With r2SCAN+rVV10, we obtain for the (101) C20H28N8Na2NiO6 surface in P-1 (terminated by 2 H, with C2NH2 (out of C4ONH5), NH2, C, H, C, NH2, C2OH3 (out of C4ONH5), C2N, C2OH and O beneath) an outward relaxation of surface H atoms relative to the slab center of 0.02 Å.
Calculations on a copper-site vacancy in HfScCuS4 in Imma with HSE yield a transition level ε(0/-) measured from the VBM of 0.01 eV and a transition level ε(0/-) measured down from the CBM of 0.89 eV.
With r²SCAN, we obtain for a neutral iron-site vacancy in Fe9LaSi4 in I4/mcm (site 4d at 0 0.5 0, Fe-rich) an E_f of 1.07 eV.
Calculations on an arsenic-on-aluminum antisite defect in Al5As3S3 in Pmm2 (site 1a at 0 0 0) with r2SCAN with HSE06 band edges (remark: further charges may be stable) yield a transition level ε(2+/+) measured from the VBM of 0.47 eV, a transition level ε(2+/+) measured down from the CBM of 1.84 eV, a transition level ε(+/0) measured from the VBM of 1.05 eV and a transition level ε(+/0) measured down from the CBM of 1.26 eV.
With HSE, we obtain for a vacancy of Zn next to a vacancy of Zn in wurtzite ZnO in P63mc a μ_spin(q = -3) of 1 μB.
Calculations on the (111) B20 AlPt surface in P213 (terminated by 3 Al, with 3 Pt beneath and, on the other side, Pt-terminated, with Al beneath) with r²SCAN yield an average surface formation energy of 2.09 J m-2 and an isotropic part of the mean tensile surface stress of 2.1 N/m.
With r²SCAN, we obtain for the (110) wurtzite-stannite HgCu2SiS4 surface (HgS-terminated, with CuS beneath) a mean tensile surface stress (τ_11 + τ_22)/2 of -0.4 N/m.
With DD-RSH-CAM, we obtain for Y on Th's site in Rb2ThF6 in P-62m (remark: further charges may be stable) a transition level ε(0/-) measured from the VBM of 4.26 eV and a transition level ε(0/-) measured down from the CBM of 8.40 eV.
Calculations on a boron-site vacancy in LiGeBO4 in I-4 (in the growth that favours it most) with r2SCAN with HSE06 band edges (remark: further charges may be stable) yield an E_form (E_F at midgap) of 4.72 eV.
Calculations on a sulfur-on-carbon substitution complexed with an oxygen-on-carbon substitution in 4H-silicon carbide with HSE yield an association energy for E_F at midgap (isolated defects minus complex) of -0.13 eV, an association energy for E_F at the CBM (isolated defects minus complex) of 0.96 eV and an association energy for neutral defects (isolated defects minus complex) of 0.96 eV.
With HSE, we obtain for the (11-1) InCuSeS surface in Cc (Cu-terminated, with Se beneath, from the bulk band edges) an E_vac − E_VBM of 5.78 eV.
Calculations on a magnesium-site vacancy in Mg3Se2S in Cc (site 4a at 0.02 0.42 0.01) with HSE yield a transition level ε(0/-) measured from the VBM of 1.40 eV, a transition level ε(0/-) measured down from the CBM of 2.45 eV, a transition level ε(-/2-) measured from the VBM of 1.78 eV and a transition level ε(-/2-) measured down from the CBM of 2.07 eV.
With r²SCAN, we obtain for a fluorine-on-oxygen substitution complexed with a fluorine-on-oxygen substitution in rock-salt magnesium oxide a metastable transition level ε(2+/+) measured from the VBM of 5.25 eV and a metastable transition level ε(+/0) measured from the VBM of 5.32 eV.
With r²SCAN, we obtain for a (101)-oriented surface of magnesium tetraboride (MgB4) in Pnma (terminated by 2 B, with B beneath, from the bulk band edges) a conduction band minimum below the vacuum level of 3.13 eV.
Calculations on CuMg4O5 in C2/m with r²SCAN yield a minimum copper–oxygen bond distance d_min of 1.97 Å and a minimum magnesium–oxygen bond distance d_min of 2.02 Å.
Calculations on N on Se's site in K3NbSe4 in Pnma (site 4c at 0.19 0.25 0.76, in the growth that favours it most) with r2SCAN+rVV10 with HSE06 band edges (remark: further charges may be stable) yield an E_form (E_F at midgap) of 1.73 eV.
With HSE, we obtain for the (20-1) Ga2Ag2TeS3 surface in C2 (S-terminated, with Ga beneath, from the bulk band edges) a conduction band minimum below the vacuum level of 4.30 eV.
With r2SCAN with HSE06 band edges, we obtain for a fluorine-on-oxygen substitution in lutetium niobate (LuNbO4) in P2/c (site 4g at 0.25 0.07 0.59) (remark: further charges may be stable) an emission FWHM at 300 K for hole capture in charge state 0 of 0.60 eV.
Calculations on the (101) PtPdIrRu surface in P4mm (Ru-terminated, with Pt beneath) with r²SCAN yield a vacuum work function of 4.85 eV.
With r2SCAN with HSE06 band edges, we obtain for ULi4O5 in I4/m (remark: only lower bounds) an n-type pinning energy below the conduction band minimum of 0.05 eV.
With r2SCAN with HSE06 band edges, we obtain for a chlorine-on-oxygen substitution in Ta2Ca4O9 in P21/c (site 4e at 0.17 0.17 0.55) (remark: further charges may be stable) a transition level ε(+/0) measured from the VBM of 4.81 eV and a transition level ε(+/0) measured down from the CBM of 0.77 eV.
With r²SCAN, we obtain for the (010) surface of NiCu in Pmmn (ending in NiCu over NiCu) a vacuum work function of 4.60 eV.
Calculations on Pb on Bi's site in Sr2Bi2O2Se3 in C2/m with r2SCAN with HSE06 band edges yield a transition level ε(0/-) measured from the VBM of 0.01 eV and a transition level ε(0/-) measured down from the CBM of 1.68 eV.
With r²SCAN, we obtain for the (010) UNa2TeO7 surface in Ama2 (terminated by half a plane of Na2Te2, with O and 2 O beneath) an outward relaxation of surface Na atoms relative to the slab center of -0.79 Å and an outward relaxation of surface Te atoms relative to the slab center of -0.11 Å.